Crystal & Symmetry & System & Functional & Remark & Result & measured \\
\hline
ScPdAg & I4mm & - & vdW-DF-cx & - & DOS within ~0.2 eV of E_F 0.614 states/eV per atom; mean magnitude of the group velocity on the Fermi surface 4.126 10⁵ m/s & - \\
PbSn2ZnSe2S2 & P1 & - & PET-OMat-S (machine-learned potential) & - & volume 27.8 Å³ per atom & - \\
VUC2 (100) surface & Pnma, #62 & thickness t = 5.5 Å & PBEsol & - & E_surf 3.45 J/m² & - \\
AlInSbAs (11-20) surface & P3m1, #156 & thickness t = 4.3 Å & r2SCAN & - & ionisation energy 5.56 eV & - \\
gallium antimonide (GaSb) & R-3m, #166 & neutral antisite Ga on the Sb sublattice, 28 atoms per supercell & r2SCAN & - & average displacement of first-nearest-neighbor atoms away from the defect site -0.175 Å; maximum host-atom displacement 0.179 Å & - \\
TiMo3S4Se4 & P3m1 & - & HSE06+D3(BJ) & doubtful: the average over energy may be far from the value at the Fermi level itself, and can even change the other way & DOS within ~0.4 eV of E_F 0.052 states/eV per atom & - \\
NbTiHf2Si8 & Pm, #6 & neutral antisite Hf on the Si sublattice (site 1 of 8), 24-atom simulation cell, with respect to the elemental phases & r2SCAN & - & formation enthalpy 1.50 eV & - \\
TiHfS4 & C2/m, #12 & - & LDA & - & calculated min. direct gap 0.227 eV & - \\
HfYP2 (11-20) surface & R-3m, #166 & thickness t = 3.8 Å & PBEsol & - & E_surf 1.51 J/m² & - \\
Eu2OI2 & Ibam & - & SOGGA & - & maximum spin magnetic moment on a single atom 6.622 Bohr magnetons & - \\
Hf3CaN4 & P6_3/mmc, #194 & Zr at the Hf position (site 1 of 2), 16.7% Zr doping & r2SCAN & - & DOS within ~0.4 eV of E_F 0.224 states/eV per atom & - \\
copper(II) tantalate (CuTa2O6) & Imm2, #44 & Ti at the Ta position, substitution level 1/8 & HSE06 & - & calculated maximum gap around the Fermi energy 2.045 eV; calculated energy gap between occupied and unoccupied states 2.045 eV; net magnetic moment of the simulation cell (spin only) 3 Bohr magnetons; maximum spin magnetic moment on a single atom 0.766 Bohr magnetons & undoped CuTa2O6 (phase not stated): band gap 2.4 eV (approximate) \\